DFT results

formula & functional & remark & atomic adsorption energy with respect to the isolated atom (negative means binding) [eV] \\
\hline
a single Ni adatom on Cu(100) & RPBE & the same calculation in r2SCAN+rVV10 missed its lab check on metal adatoms & -2.958 \\
single Au adatom on clean tetragonal W$_2$N(001) (β-Mo$_2$N structure) & r2SCAN+rVV10 & this method missed its lab check on metal adatoms; the slab's magnetism may be an artefact; the surface is metastable, as it has a lower form & -4.223 \\
Cu monomer on a monolayer of Pd strained pseudomorphically to Ru(0001) & RPBE & the same calculation in r2SCAN+rVV10 missed its lab check on metal adatoms; the added element's arrangement is assumed & -2.248 \\
one Ir adatom on Ir(111) with substitutional Ge at x = 0.25 in the first atomic layer & DFT (PBEsol) & the same calculation in r2SCAN+rVV10 missed its lab check on metal adatoms; the adatom is metastable, as it's lower once it enters or rearranges the surface; the adatom is partly embedded, or the surface buckles under it; the added element's arrangement is assumed & -6.227 \\
single copper adatom on W(110) whose surface layer is a quarter Co & RPBE & the same calculation in r2SCAN+rVV10 missed its lab check on metal adatoms; the added element's arrangement is assumed & -3.165 \\
Sb adatom on bare TiN(100) & r2SCAN+rVV10 & not checked against measurements; the program warned about an electronic state & -2.676 \\
a single Au adatom on Co(0001) & RPBE & the same calculation in r2SCAN+rVV10 missed its lab check on metal adatoms & -2.589 \\
a single Cu adatom on diamond(111), with one H on each top C atom & rev-vdW-DF2 & the same calculation in r2SCAN+rVV10 missed its lab check on metal adatoms; a lower site between the capping atoms may have been missed & -0.341 \\